Calculations on hexagonal CaAu2Sn (space group P63/mmc) with r²SCAN yield a permittivity at 633 nm (ε1) of -7.9 and a permittivity at 633 nm (ε2) of 6.9.

With r²SCAN, we obtain for tetragonal Ca2Pd4AuGa3 (space group P-4m2) a permittivity at 633 nm (ε1) of -12 and a permittivity at 633 nm (ε2) of 14.